gaseous Sb(NCO)3 (name: tris(isocyanato)antimony) was studied in binary-encounter-Bethe (BEB) theory on G0W0 levels//ωB97X-D3(BJ) (remark: this method missed its lab check), where its peak electron-impact TICS equals 17.2 Å².
Within rev-vdW-DF2, O/W(100) (O coverage 1.2 atoms/nm², lowest-energy site) is found to have a largest host-lattice atomic displacement u_max of 0.12 Å and a host strain energy E_strain of 0.19 eV.
Within RPBE, an adsorbed palladium cluster of 3 atoms on clean RuO₂(110) (most stable structure located, not reacted with the substrate) (remark: the same calculation in r2SCAN+rVV10 missed its lab check; the slab's magnetism may be an artefact; this method wrongly makes the bulk metal magnetic) is found to have an E_f/atom, referenced to the bulk metal of 1.13 eV.
Within DD-PBE0 on HSE06 geometries, a V_O-La_Hf pair in hafnium orthosilicate [I4₁/amd, No. 141] (charge state 0, total spin 1/2, point group approx. Cs) (remark: this charge is never the stable one) is found to have a spin population summed over all Hf atoms of 0.05 electrons, a spin population summed over all La atoms of 0.08 electrons, a spin population summed over all O atoms of 0.31 electrons and a spin population summed over all Si atoms of 0.56 electrons.
Within harmonic transition-state theory on RPBE//rev-vdW-DF2, the elementary step AlHF₂* + * → AlF₂* + H* on Pt(111) (remark: the saddle is mainly another motion than the bond's breaking) is found to have a log10 k_fwd (s⁻¹) at 200 °C of 12.8, a log10 k_fwd (s⁻¹) at 300 °C of 12.8, a log10 k_fwd (s⁻¹) at 400 °C of 12.8, a log10 of the reverse rate constant in s⁻¹ at 300 °C, per site at unit coverages of -2.1 and a log10 of the reactive sticking probability at 300 °C of -1.2.
A Zn atom (with a share of the trapped electrons; neighbours O at 1.92, 1.96 and 2.11 Å; nearest metal Ga at 2.42 Å; 2.41 Å from the defect) at interstitial H (charge -1; as a hydroxyl; nearest metals Zn at 2.4 Å, Zn at 2.5 Å, Ga at 2.6 Å, Ga at 2.7 Å and Zn at 2.7 Å) in amorphous Ga-Zn oxide (Ga:Zn = 1:1) was studied in LAK ΔSCF on r²SCAN geometries (remark: not checked against measurements; a learned potential made the glass; metals trap two of the electrons; includes a lasting rearrangement of the glass; without the cell's charged background, about 0.2 eV higher per unit of positive charge), where its Zn 2p core-level binding energy shift relative to the Zn average in the defect-free film equals -0.43 eV.
Ag_Sn in rutile stannic oxide [P4₂/mnm, No. 136] (charge 0, spin 1/2, about C2h symmetry, nucleus: Sn with 6 O at 2.05 to 2.09 Å, 3.71 Å from the atom with the most spin, mean of 2 alike) was studied in PBEsol on HSE06 geometries, where its spin density integrated over the atom's Voronoi cell equals 0.001 electrons.
Within DD-r²SCAN, Ni_Y in cubic yttrium(III) oxide [Ia-3, No. 206] (Y site with 6 O ligands, mean bond length 2.28 Å, net spin moment 1 μB when the charge is +2 and 0 μB when it is +1, metastable geometry at charge +2) (remark: the same atoms are lower as another defect; the host also self-traps holes; such values missed their lab check) is found to have a vertical emission energy for radiative hole capture at charge state +1 of 0.22 eV and a vertical photoionisation energy for hole release from charge state +2 of 2.08 eV.
an unsupported 6-cation-layer Hf₀.₅Zr₀.₅O₂ (101) slab cleaved from the tetragonal P42/nmc phase (indexed on a 3.6 × 3.6 × 5.2 Å cell, Hf and Zr in alternate planes, with 2 H2O taken up on each face, doped with 1 Ge for Hf per 45 Å² cell, dopants in the outermost cation layer at the face with the higher vacuum level before doping) was studied in r²SCAN+rVV10 (remark: not checked against measurements; sensitive to the arrangement of H; the k-mesh can miss a band edge), where its surface ionization energy, face with the higher undoped-film vacuum level equals 6.79 eV, its IP (face with the lower vacuum level prior to doping) equals 6.65 eV, its electron affinity on the side that had the higher vacuum level in the undoped film equals 2.22 eV, its electron affinity of the surface that had the lower vacuum level before doping equals 2.09 eV and its computed Eg (counting any surface states) equals 4.56 eV.
subsurface interstitial N under the Si-terminated hexagonal MoSi₂(10-11) surface (4 N adatoms per cell (5.6 nm⁻²), the most weakly bound one moved to its preferred subsurface site no deeper than 2.15 Å while the rest remain adsorbed) was studied in rev-vdW-DF2 (remark: the layer reconstructs the surface, and other reconstructions may be lower; metastable, as a structure with another adatom moved lies lower), where its height h of N above the top atoms of the bare surface equals -0.70 Å, its closest nitrogen–silicon contact distance equals 1.74 Å, its closest nitrogen–molybdenum contact distance equals 2.10 Å, its distance d_N–N to the nearest neighbouring N of the overlayer equals 2.69 Å and its Bader charge on N equals -1.89 e.
An O atom (bonded to 2 Ga and 1 Zn at 1.85 to 1.92 Å) in non-crystalline Ga-Zn oxide of metal composition Ga:Zn = 5:1 (quenched, defect-free, sample ID 4) was studied in DFT (r2SCAN) (remark: such values missed their lab check; a learned potential made the glass), where its C_Q (e²qQ/h) of ¹⁷O equals 4.68 MHz and its quadrupole asymmetry parameter η equals 0.62.
Within DFT (r2SCAN), an O atom (bonded to 2 In and 2 Zn at 2.02 to 2.16 Å) in non-crystalline In-Zn oxide of metal composition In:Zn = 5:1 (quenched, defect-free, sample ID 7) (remark: such values missed their lab check; a learned potential made the glass) is found to have a C_Q (e²qQ/h) of ¹⁷O of 4.34 MHz and a quadrupole asymmetry parameter η of 0.56.